Calculated properties

RPBE run on O-vacancy defect near the Hf0.5Zr0.5O2(100) (orthorhombic)/SiO2 (amorphous) interface, 1.8 Å into the amorphous SiO2 from interface 1, total charge 0, reaction: Si-Si + a free H atom → Si• + H-Si, or a bridge of H (remark: one path at one site in one model; an end point may not be fully relaxed; may include a change elsewhere in the stack; the path dips below its end; not checked against measurements) finished: energy of the final state relative to the neutral site alone and a free H atom = 0.09 eV